Calculated properties

| Compound | Space group | Method | Remark | Mixing enthalpy with respect to I4/mmm Ba2SnO4 and I4/mmm Sr2SnO4 [meV per atom] |
|---|---|---|---|---|
| BaO4SnSr | Cmcm, No. 63 | PBEsol+D3 | doubtful: it includes the strain energy of another functional's geometry | 13.14 |